Simulation summary

| formula | case | theory | remark | position of the 0/-1 charge transition level relative to the valence-band maximum of 4H-SiC [eV] |
|---|---|---|---|---|
| boron substituting for carbon with added hydrogen close to the interface of SiO2 with the (0001) and (000-1) faces of 4H-SiC | depth 6.4 Å in the 4H-SiC, SiO2 on Si-face (0001), interface 1 | HSE06 | one site in one model; one charge is only metastable; this method missed its lab check | 3.49 |